DFT results

Compound & Case & Functional & Remark & Result \\
\hline
tetragonal P42/nmc ZrO2 with Ga and Nb substituting 3.12% and 3.12% of the cations, respectively & no applied stress, one SQS realization with cell contents Zr30GaNbO64 & r²SCAN+rVV10 & this method missed its lab check & energy referenced to the polar Pca21 structure 8.9 meV per formula unit \\
a free-standing (100) film of 8 cation layers cut from polar orthorhombic (Pca21) Hf0.5Zr0.5O2 & polar axis c, Hf and Zr in alternate planes, with 2 H2O taken up on each face per 26 Å² cell & r²SCAN+rVV10 & not checked against measurements & energy measured from the monoclinic (P21/c) bulk and a reservoir of free H2O at 0 K 25.1 meV per cation; ΔE_bulk of the parent phase relative to the m-phase (P21/c) 38.7 meV per cation \\